Simulation summary

We ran HSE06 on r2SCAN geometries on an O atom (bonded to 1 In, 1 Ga and 1 Zn; 3.66 Å from the defect) at interstitial H (charge -1; as a hydroxyl; nearest metals Ga at 2.3 Å, In at 2.6 Å, Zn at 3.0 Å, Ga at 3.1 Å and In at 3.1 Å) in a-InGaZnO4 at a low density of 4.75 g/cm³ (remark: such values missed their lab check; a learned potential made the glass; metals trap two of the electrons, and in HSE06 such forms are almost never as stable as charge +1) and found that its ¹⁷O quadrupole coupling constant (C_Q) is 5.17 MHz.
When an O atom (bonded to 2 Ga and 1 Zn at 1.83 to 1.99 Å) (the lower in coupling of 2 such) in amorphous In-Ga-Zn-O (In:Ga:Zn = 1:3:2) (defect-free, quenched sample 4) is calculated with HSE06 on r2SCAN geometries (remark: such values missed their lab check; a learned potential made the glass), the ¹⁷O quadrupole coupling constant (C_Q) is 3.12 MHz.